| Crystal | Symmetry | Method | Calculated smallest direct band-gap energy E_g,dir [eV] |
|---|---|---|---|
| orthorhombic germanium(II) chloride | Pnma | HSE06 | 3.92 |